crystal	symmetry	system	theory	remark	result
monoclinic O2Zr	P21/c	complex formed by Cl at the O position and Al at the Zr position, charge -1, spin 1/2, on the O site with 3 Zr at a mean 2.09 Å, about C1 symmetry, nucleus: Zr with 7 O at 2.07 to 2.27 Å, 3.19 Å from the atom with the most spin	DD-PBE0 on HSE06 geometries	hardly checked against measurements for such a metal; the orbital term is left out, and may be large; the isotropic part lacks core polarization	⁹¹Zr anisotropic hyperfine coupling constant b (A∥ = a + 2b) -7.04 MHz
AlAs8Ga7	F-43m	Ir at the Ga position, an ordered alloy, on the 4a site with 4 As neighbours at a mean 2.46 Å	r²SCAN with HSE06 band edges	spin-orbit coupling matters here, and is left out; less sure for a partly filled d or f shell	transition level ε(+1/0) measured from the VBM 0.71 eV; transition level ε(+1/0) measured down from the CBM 0.78 eV; transition level ε(0/−1) measured from the VBM 0.96 eV; transition level ε(0/−1) measured down from the CBM 0.53 eV
the gas-phase abstraction MoCl4 + GeH3 → MoCl3 + GeH3Cl	-	-	PW6B95-D3(BJ)//ωB97X-D3(BJ)	the same calculation in ωB97M-V missed its lab check on activation energies	enthalpy of activation at 298 K relative to the separated reactants on the quartet path -30.7 kJ mol⁻¹
a-In–Ga–Zn–O with cation ratio In:Ga:Zn = 3:2:1	-	O atom (bonded to 1 In, 1 Ga and 1 Zn; 3.18 Å from the defect) at interstitial H (charge -1; as a hydroxyl; nearest metals Ga at 2.6 Å, In at 2.7 Å, In at 2.8 Å, In at 3.0 Å and In at 3.4 Å)	DFT-r2SCAN	not checked against measurements; a learned potential made the glass; it may ionize in a larger cell; metals trap two of the electrons, and in HSE06 such forms are almost never as stable as charge +1; without the cell's charged background, about 0.2 eV higher per unit of positive charge; with the core hole its sign may differ	initial-state chemical shift of the O 1s binding energy from its mean in the defect-free film -0.49 eV; defect-induced initial-state shift in the O 1s binding energy of the same atom -0.49 eV
Hf2Si	I4/mcm	randomly placed Hf vacancies, 6.2 per 100 lattice sites, or 9% of the Hf sites	r²SCAN on PBEsol geometries	not fully relaxed	density of states at the Fermi level 0.61 states/(eV atom)
bare monoclinic HfO2(001)	-	O atom (bonded to C and Si; one of 2 alike) of intact adsorbed Si(OEt)4, coverage 0.95 per nm²	r²SCAN on r²SCAN+rVV10 geometries	the surface is metastable, as it has a lower form; partly dissociated, with a bond stretched by over 18%; at best metastable, as a reacted form is lower	atoms-in-molecules (AIM) charge on O in the ground state -1.39 e; final-state Bader charge of O, including the core-hole charge -0.78 e; change in adsorbate Bader electron population from the ground state to the core-hole state (overestimates electron transfer) 0.16; range of initial-state O 1s core-level shifts among like atoms (max − min) 0.06 eV
adsorbate-free AlN(10-10)	-	ordered monolayer of the thiol C6HF5S (R-SH → RS* + H*, R = pentafluorophenyl, H* on a surface anion), 2.59 molecules per nm², 2 per cell	optB88-vdW on rev-vdW-DF2 geometries	not checked against measurements	average reaction energy per adsorbate (uncoated surface and gas as reference, negative = favourable) -3.77 eV
the aqueous cleavage of the Si-O bond of Si(CH3)F2-OSiH3 (a cluster model of a low-k organosilicate) by HF	-	3 further explicit waters, etchant at 1 mol/L, associative path	ωB97M-V/SMD//B3LYP-D4	this method missed its lab check	electronic energy change from the isolated reactants to the product complex -21.2 kJ mol⁻¹
In2O3	Ia-3	bixbyite-type structure, in shear on (011) along [1-11], other stresses relaxed	HSE06 on r²SCAN geometries	on a coarse k-mesh that may miss the band edges	E_g at the highest stress reached with r2SCAN 2.08 eV
a shorted capacitor of wurtzite Al0.67Sc0.33N (0001) between Mo(110) electrodes	-	8 cation planes thick, ordered alloy with zigzag chains of the rarer cation, bcc Mo strained to fit the film, abrupt single-domain model, with 1/3 H added for each outermost cation at its top interface	LDA on r²SCAN+rVV10 geometries	not checked against measurements	polarisation-induced change in mean electron barrier Δφ_n (both interfaces, up state minus down state) 0.00 eV; energy of the up-polarized state relative to the down-polarized state -0.35 J m⁻²
RhSi	Pnma	interstitial Ar, another low site, Ar takes a site of Si and pushes that atom out, Ar next to 6 Rh and 1 Si, host Si displaced off the lattice sites, 0.51 Å from the nearest ideal Si site	DFT-r2SCAN	-	lowest of the three local vibrational mode energies of Ar (host atoms fixed) 27 meV; energy quantum of the second-highest of the three localised argon vibrations with the host held fixed 27 meV; vibrational quantum hν of Ar in a rigid host (stiffest of three modes) 38 meV
N on Si's site with added H near the interface of nitrided SiO2 on Si(001)	-	7.6 Å into the Si from interface 1	DFT-HSE06	one site in one model; the passivant doesn't stay bonded at the defect; not checked against measurements	energy of the passivation reaction with respect to free H2 molecules, for a Fermi level at the center of the Si bandgap (negative values exothermic) -0.68 eV
AuAl2	Fm-3m	Na migration by the vacancy mechanism, on Al's site, paired with a vacancy of Al	DFT-r2SCAN	-	QTAIM charge of Na in the ground-state configuration 0.78 e; magnetic moment of the sodium atom in the minimum-energy configuration 0 Bohr magnetons; ΔV_rel (ground state) 6.9 Å3; nearest sodium-gold separation in the lowest-energy state 2.68 Å; nearest sodium-aluminum separation in the lowest-energy state 3.09 Å
gaseous SnCl3(OMe)	-	name: trichloro(methoxo)tin	G0W0@ωB97X-D3(BJ)//ωB97X-D3(BJ)	not checked against measurements	negative of the energy of occupied level 8 relative to vacuum, counted from the highest, degenerate levels grouped 16.0 eV; negative of the energy of occupied level 9 relative to vacuum, counted from the highest, degenerate levels grouped 16.1 eV; negative of the energy of occupied level 10 relative to vacuum, counted from the highest, degenerate levels grouped 17.8 eV; negative of the energy of occupied level 11 relative to vacuum, counted from the highest, degenerate levels grouped 22.7 eV; negative of the energy of occupied level 12 relative to vacuum, counted from the highest, degenerate levels grouped 25.3 eV; negative of the energy of occupied level 13 relative to vacuum, counted from the highest, degenerate levels grouped 26.0 eV
amorphous TiSi2O6	-	one Ne atom, at one cell's lowest site, centred 3.02 Å from the nearest atom of the undisturbed glass, closest contact Ne to O 3.02 Å	PBE0-D3(BJ) on r²SCAN+rVV10 geometries	not checked against measurements; a learned potential made the glass	ΔE_sol (free gas → dissolved state, negative if exothermic) -0.09 eV
the reaction SiH3CH3* → SiH2CH3* + H* on Si-terminated tetragonal MoSi2(112) precovered with 5.6 I per nm²	-	1.24 nm² cell	harmonic transition-state theory on RPBE//rev-vdW-DF2	the surface itself rearranges; the barrier may be far too high, as the path may not begin at the reactant's lowest pose; the layer rearranges into a higher form than its reference, and a lower one may exist; the search may have missed a lower arrangement of the layer; the reactant is unbound in this method, so this means little	log₁₀ of the forward rate constant k_f (s⁻¹) at 200 °C -6.7; log₁₀ of the forward rate constant k_f (s⁻¹) at 300 °C -3.4; log₁₀ of the forward rate constant k_f (s⁻¹) at 400 °C -1.1
fluorinated β-Ga2O3(010) slab with a terminal F density of 2.9 nm⁻² and a bridging F density of 8.7 nm⁻²	-	etch step *GaF2 + HCl(g) → *GaF2-Cl + H (on 1 O) (HCl splitting its H-Cl bond), at a site with one Ga that starts bonded to F at 1.75, F at 1.99, O at 1.87, O at 1.87 and O at 2.05 Å, 1.37 nm² cell	r²SCAN+rVV10	not checked against measurements; the surface is metastable, as it has a lower form	activation barrier relative to the adsorbed reactants 0.48 eV; barrier height relative to the separated reactants -0.27 eV; reverse barrier 0.48 eV
Mo(CO)2(ads) → Mo(CO)(ads) + CO(ads) on C-covered Mo(110), initial C coverage 11.6 atoms nm⁻²	-	1.12 nm² cell	harmonic transition-state theory on optB88-vdW//rev-vdW-DF2	the same calculation in rev-vdW-DF2 missed its lab check on clean surfaces' barriers; the surface itself rearranges; the layer rearranges into a lower form than its reference; the layer has a lower arrangement that the search missed; counts from the reactant's rearranged layer; the search may have missed a lower arrangement of the layer; may include a further rebuilding of the surface	log₁₀ of the forward rate constant k_f (s⁻¹) at 200 °C -0.3; log₁₀ of the forward rate constant k_f (s⁻¹) at 300 °C 2.0; log₁₀ of the forward rate constant k_f (s⁻¹) at 400 °C 3.6; lg(k_rev/s⁻¹) at 300 °C, site-normalised, unit coverages 5.3
the reaction CHC(CF3)O* + O* → CC(CF3)O* + OH* on Rh(100)	-	-	r²SCAN+rVV10//rev-vdW-DF2	the same calculation in rev-vdW-DF2 missed its lab check	activation energy relative to the separately adsorbed reactants 0.94 eV
GaSb (space group F-43m) doped with Se to 1.1×10²¹ cm⁻³ (6.25% substitution of Sb)	-	periodic array of neutral dopants, at the undoped r2SCAN+rVV10 lattice, no spin-orbit coupling	DFT-r2SCAN	not checked against measurements; the mass is rough, as the band is strongly mixed	Fermi velocity relative to that of the undoped band, corrected for supercell zone folding 0.93
aqueous conversion of [CeF4(OH)(H2O)2]⁻ (pentagonal bipyramidal, singlet) to [CeF4(OH)(H2O)]⁻ (octahedral, singlet)	-	balanced by liquid water	LC-ωPBE-D3(BJ)/SMD//B3LYP-D4 with no outer waters	not checked against measurements	standard Gibbs free energy change at 25 °C -22.2 kJ mol⁻¹
tetragonal (P42/nmc) Hf0.25Zr0.75O2 with Gd on 6.25% of the cation sites and compensating vacancies on 1.56% of the O sites	-	stress-free, one quasi-random Zr23Hf7Gd2O63 cell	DFT-HSE06	not checked against measurements	smallest of the three pseudocubic lattice parameters 5.104 Å; intermediate axis length of the pseudocubic unit cell 5.107 Å; pseudocubic long-axis length 5.190 Å
a-In–Ga–Zn–O with cation ratio In:Ga:Zn = 1:3:6	-	O atom (bonded to 1 In, 2 Ga and 1 Zn; 3.18 Å from the defect) at two interstitial H from a split H2 (charge 0; as one H on metal and a hydroxyl; the metals nearest to either H are Zn at 1.7 Å, Zn at 1.8 Å, Ga at 2.3 Å, Zn at 2.5 Å and In at 2.7 Å)	DFT-r2SCAN	such values missed their lab check; a learned potential made the glass	oxygen-17 quadrupolar coupling C_Q -2.14 MHz; quadrupolar asymmetry parameter η_Q 0.36
Pca2_1 ZrO2:(La,Sc) with 3.12% La and 3.12% Sc on the cation sublattice and 1.56% charge-compensating V_O on the O sublattice	-	stress-free, one quasi-random Zr30LaScO63 cell	DFT-PBEsol	not checked against measurements	lattice parameter a 5.263 Å; lattice constant b 5.057 Å; c-axis lattice constant 5.093 Å